DFT results

Q: What does r2SCAN+rVV10 give for Sb substituting for Se in Ge3SSeTe (Cm) (1 in 4) (remark: doubtful: it includes the strain energy of another functional's geometry)?
A: The ΔE_sub is 1.1 eV.

Task: estimate the DFT-PBEsol result for the Cd_Al defect (site 1 of 2) in Al4GaSb5 (Cm) (sublattice concentration 1/12) (remark: doubtful).
Answer: ΔE_sub 0.6 eV

Task: estimate the DFT (LDA) result for Sn substituting for Sc (12-fold site) in ScBAs2 (Cm) (1 in 9) (remark: doubtful: it includes the strain energy of another functional's geometry).
Answer: ΔE_sub 3.1 eV

Q: What does DFT (r2SCAN) give for the W_Re defect in ReThB4 (Cmmm) (sublattice concentration 1/4)?
A: The ΔE_sub is 0.3 eV.

Task: estimate the TPSS result for Te substituting for Sb in Al4As3Sb (Pmm2) (1 in 4) (remark: doubtful: it includes the strain energy of another functional's geometry).
Answer: ΔE_sub 0.4 eV

Task: estimate the DFT (r2SCAN) result for the Bi_Si defect in titanium monosilicide (Cmmm) (sublattice concentration 1/16).
Answer: ΔE_sub 2.0 eV

Q: What does DFT-PBEsol give for the As_S defect in tetragonal palladium(II) sulfide (sublattice concentration 1/16)?
A: The ΔE_sub is 1.1 eV.

Q: What does DFT-PBEsol give for the Ga_Si defect (site 4 of 4) in SnSi4Ge5 (Cm) (sublattice concentration 1/12)?
A: The ΔE_sub is 0.0 eV.

Task: estimate the DFT (r2SCAN) result for the Ni_Cu defect in Al3CuPt (P3m1) (sublattice concentration 1/6) (remark: doubtful: it includes the strain energy of another functional's geometry).
Answer: ΔE_sub -1.1 eV

Task: estimate the DFT (r2SCAN) result for the Al_Zn defect in Zn3V (Pm-3m) (sublattice concentration 1/24).
Answer: ΔE_sub -0.6 eV

Q: What does PET-OMat-S (machine-learned potential) give for the Zn_Al defect in Heusler AlMn2V (Fm-3m) (sublattice concentration 1/8)?
A: The ΔE_sub is 1.2 eV.

Q: What does PET-MAD-S 1.6 (machine-learned potential) give for the In_Ga defect in AlGaPAs (Pmm2) (sublattice concentration 1/8)?
A: The ΔE_sub is 0.3 eV.

Q: What does DFT (LDA) give for Hf substituting for Ti (next to 3 C and 3 N) in Ti3CN2 (P-3m1) (1 in 12) (remark: doubtful: it includes the strain energy of another functional's geometry)?
A: The ΔE_sub is 0.3 eV.

Task: estimate the optB88-vdW result for the Al_Sn defect (site 2 of 2) in Sn2SiGe3 (P3m1) (sublattice concentration 1/8) (remark: doubtful: it includes the strain energy of another functional's geometry).
Answer: ΔE_sub -0.3 eV

Q: What does MACE-MPA-0 (machine-learned potential) give for the Cu_Ni defect in CrB-type nickel monoboride (sublattice concentration 1/12)?
A: The ΔE_sub is 1.2 eV.

Task: estimate the DFT (LDA) result for the Cl_C defect (next to 3 Nb and 2 Ta) in NbTaC2 (P-6m2) (sublattice concentration 1/16) (remark: doubtful).
Answer: ΔE_sub 2.5 eV

Task: estimate the PET-OMAD-S (machine-learned potential) result for the C_N defect in AlZr2N MAX phase (sublattice concentration 1/8).
Answer: ΔE_sub 1.8 eV

Task: estimate the PET-OMat-S (machine-learned potential) result for the Pb_Bi defect (site 1 of 2) in Bi3Se4 (R-3m) (sublattice concentration 1/12) (remark: doubtful: it includes the strain energy of another functional's geometry).
Answer: ΔE_sub -1.0 eV

Q: What does vdW-DF2 give for the P_S defect (site 5 of 6) in Zn2HgS3 (P3m1) (sublattice concentration 1/18) (remark: doubtful: it includes the strain energy of another functional's geometry)?
A: The ΔE_sub is 1.7 eV.

Q: What does DFT-PBE give for Li substituting for Ni in B2 NiAl (Pm-3m) (1 in 16)?
A: The ΔE_sub is 1.0 eV.

Task: estimate the DFT-PBE result for Ag substituting for Ni in RhPtNiAl3 (C2) (1 in 4) (remark: doubtful: it includes the strain energy of another functional's geometry).
Answer: ΔE_sub 1.3 eV

Task: estimate the MACE-MPA-0 (machine-learned potential) result for Sc substituting for Zr (next to 6 N) in Zr3CN2 (P-3m1) (1 in 12).
Answer: ΔE_sub -0.6 eV

Task: estimate the DFT (r2SCAN) result for the Rb_Ag defect in silver chromium diselenide (R3m) (sublattice concentration 1/7).
Answer: ΔE_sub -1.2 eV

Task: estimate the DFT (r2SCAN) result for In substituting for Cu in SnCuO2 (P4mm) (1 in 8) (remark: doubtful: it includes the strain energy of another functional's geometry).
Answer: ΔE_sub -2.0 eV

Q: What does MACE-MPA-0 (machine-learned potential) give for the B_Si defect in HfMgSi2O7 (C2) (sublattice concentration 1/6)?
A: The ΔE_sub is 2.8 eV.

Task: estimate the WC result for the Zn_Ga defect in GaScN2 (R-3m) (+1% equibiaxial strain in (0001) ∥ cubic {111}, replacing 1 in every 7) (remark: doubtful: it includes the strain energy of another functional's geometry).
Answer: ΔE_sub 1.2 eV

Task: estimate the DFT-PBEsol result for the As_N defect (site 3 of 6) in AlGaN2 (P1) (sublattice concentration 1/12) (remark: doubtful: it relaxed to a cell whose proportions differ from the given one's by over 8%).
Answer: ΔE_sub 4.7 eV

Task: estimate the DFT-PBE result for the Ge_As defect (4-fold site) in NiFeAs4 (R-3m) (sublattice concentration 1/16) (remark: doubtful: it includes the strain energy of another functional's geometry).
Answer: ΔE_sub 0.0 eV

Q: What does RPBE give for the S_C defect in TaTiCN (R3m) (sublattice concentration 1/7) (remark: doubtful: it includes the strain energy of another functional's geometry)?
A: The ΔE_sub is 1.7 eV.

Task: estimate the PET-OMat-S (machine-learned potential) result for Cd substituting for Sn in rock-salt SnP (Fm-3m) (1 in 16).
Answer: ΔE_sub 0.2 eV

Q: What does DFT (LDA) give for the Li_Na defect (site 3 of 3) in Na5Cl4Br (C2/m) (sublattice concentration 1/15) (remark: doubtful: it includes the strain energy of another functional's geometry)?
A: The ΔE_sub is 0.0 eV.

Task: estimate the DFT-PBE result for Ga substituting for Al in layered hexagonal AlN (P63/mmc) (1 in 16).
Answer: ΔE_sub 2.4 eV